DFT results

- trigonal TiAs<sub>2</sub>O<sub>6</sub>F<sub>2</sub> [P-3m1]: HSE06+D3 density 3.517 g/cm³, mean distance to the nearest neighbour 1.686 Å, lattice constant a 5.466 Å, lattice constant c 6.052 Å, mean distance from the Ti site to its 6 nearest neighbours 1.923 Å